Simulation summary

We ran r2SCAN+rVV10 on NaHg₂AlTe₄ (space group I-42m) (face: (0 0 1)) (remark: with most of the surface rearranged) and found that its Wulff-averaged surface energy is 0.26 J/m², its relative area of the most exposed facet family in the Wulff construction is 48 %, its equilibrium morphology flatness is 1.37, its elongation of the equilibrium crystal shape is 1, its ECS sphericity is 0.90 and its energy of formation for a particle 5 nanometres in size is -0.387 eV per atom.
We ran DFT (r2SCAN) on Ra7Ba25O32 (space group P-6m2) and found that its total magnetic moment per atom is 0.0 μB per atom.
We ran DFT (r2SCAN) on the ordered W₀.₈₇₅Mo₀.₁₂₅(0001) surface (space group R-3m) and found that its surface energy γ is 3.7 J/m².
When W₃Te₂Se₄ (space group Cmcm) is calculated with r2SCAN+rVV10, the compression modulus is 46 GPa.
When Al7BN8 (space group Cm) is calculated with the study of doping limits (r2SCAN, against HSE06's band edges), the n-type doping limit below the conduction band minimum is 0.97 eV.
When Bi2Ir2O7 (space group Fd-3m) is calculated with DFT (r2SCAN), the formation energy from the elements is -1.1 eV per atom.
We ran DFT (r2SCAN) on the PrRuGe₂(1 3 1) surface (space group Cmcm) and found that its workfunction is 4.0 eV.
We ran DFT (r2SCAN) on CaLaLuO₂F₄ (space group P3m1) and found that its shear modulus of elasticity is 52 GPa and its Young's modulus is 136 GPa.
When EuHgSn₂P₂ (space group P-3m1) is calculated with r2SCAN+rVV10, the crystal density is 7.06 g/cm³, the E_coh is 3.36 eV per atom and the D(EF) is 0.27 per eV per atom.
We ran r2SCAN+rVV10 on the KAuIn₂S₄(01-12) surface (space group P-3m1) and found that its E_vac − E_VBM is 5.3 eV.
We ran hybrid DFT (HSE06) on Hf2ZrO6 (space group P21/c) and found that its volume per atom is 12 A^3/atom.
When TlHf2AsSe2 (space group P-3m1) is calculated with r2SCAN+rVV10, the volume per atom is 24 A^3/atom.
We ran DFT (r2SCAN) on LaYRu₄Si₄ (space group P4mm) and found that its theoretical band-gap energy is 0.0 eV.
When Li₅ScS₄ (space group Pmmn) is calculated with DFT (r2SCAN), the crystal density is 1.80 g/cm³, the energy above the lowest-energy combination of other phases is 86 meV per atom and the E_coh is 4.00 eV per atom.
When Os₂Be₂AlSiH (space group P1) is calculated with DFT (r2SCAN), the crystal density is 10.39 g/cm³ and the E_coh is 5.24 eV per atom.
We ran r2SCAN+rVV10 on LaAc₄Mg₂AlSi₂N₁₀ (space group P2₁/m) and found that its total magnetic moment per atom is 0.0 μB per atom.
When Sc₃InO₆ (space group Ia-3) is calculated with DFT (r2SCAN), the volume per atom is 12 A^3/atom.
When a neutral Pt vacancy in Mg12Pt8Zn5 (space group R3m) (Pt-rich) is calculated with DFT (r2SCAN), the formation energy is 0.1 eV.
When Ni2Cu (space group Pmmn) is calculated with DFT (r2SCAN), the formation energy from the elements is 0.0 eV per atom.
When PbZn₈Sn₃O₁₆ (space group P2) is calculated with hybrid DFT (HSE06), the theoretical band-gap energy is 2.8 eV.
We ran DFT (r2SCAN) on a neutral O vacancy in SrHfO3 (space group Pnma) and found that its change in net spin moment caused by a single vacancy is 0.00 μ_B.
We ran DFT (r2SCAN) on the AlCr₂O₅(0 2 3) surface (space group Cmcm) and found that its workfunction is 5.3 eV.
When Cd₂PI (space group Pna2₁) is calculated with DFT (r2SCAN), the crystal density is 4.92 g/cm³, the energy above the lowest-energy combination of other phases is -18 meV per atom and the E_coh is 2.10 eV per atom.
When GeSi2N4 (space group P63/m) is calculated with DFT (r2SCAN), the crystal density is 3.98 g/cm³, the energy above the lowest-energy combination of other phases is 24 meV per atom and the E_coh is 5.51 eV per atom.
When MgPdUO₆ (space group P312) is calculated with a fit to the RPA's screening (on r2SCAN's bands), the range-separation parameter μ is 1.41 Å⁻¹.
We ran DFT (r2SCAN) on BeScAlO₄ (space group Pnma) and found that its ion-clamped dielectric constant (r²SCAN) is 3.50.
When CaSe₂ (space group Pa-3) is calculated with r2SCAN+rVV10, the compression modulus is 43 GPa.
We ran r2SCAN+rVV10 on LiSnP (space group P6₃mc) and found that its exfoliation energy is 38.3 meV/Å².
When the NaCaPr₆Ni₁₆In₁₆(0 0 1) surface (space group C2/m) is calculated with DFT (r2SCAN) (remark: on the NaCa side of (001), C next to Ca, In and Ni, O to Ca, In and Na), the r2SCAN E_act for surface dissociation of CO (gas-phase initial state) is 0.07 eV, the energy barrier for CO dissociation from the molecularly adsorbed state (r²SCAN) is 1.56 eV and the CO dissociation TS energy (r2SCAN) is 0.07 eV.
When Ta2VO6 (space group P42/mnm) is calculated with r2SCAN+U, the compression modulus is 206 GPa.
We ran DFT (r2SCAN) on CsTa₁₈Nb₄S₄ (space group P4/mmm) and found that its Wulff-averaged surface energy is 0.62 J/m², its relative area of the most exposed facet family in the Wulff construction is 78 %, its equilibrium morphology flatness is 6.66, its elongation of the equilibrium crystal shape is 1, its ECS sphericity is 0.54 and its energy of formation for a particle 5 nanometres in size is -0.220 eV per atom.
We ran r2SCAN+rVV10 on TlAgHg2S4 (space group Pmn21) and found that its compression modulus is 59 GPa.